Formula, Space group, System, Functional, Remark, Isotropic ²⁵Mg hyperfine coupling a [MHz], Axial ²⁵Mg hyperfine coupling b (A∥ = a + 2b) [MHz]
periclase (MgO), -, "C on the O site (C_O), charge +2, spin 1, about C2v symmetry, nucleus: Mg with 5 O at 1.90 to 2.16 Å and 1 C at 2.10 Å, 2.1 Å from the atom with the most spin, mean of 2 alike", DD-PBE0 on HSE06 geometries, this charge is never the stable one; the isotropic part lacks core polarization, 1.07, -0.82
quartz (SiO2), "P3221, trigonal", "Mg on the Si site neighboring N on the O site (Mg_Si–N_O), charge 0, spin 1/2, about C1 symmetry, nucleus: Mg with 3 O at 1.84 to 2.30 Å and 1 N at 2.10 Å, part of the defect, 2.1 Å from the atom with the most spin", PBEsol on HSE06 geometries, the isotropic part lacks core polarization, 2.49, -0.33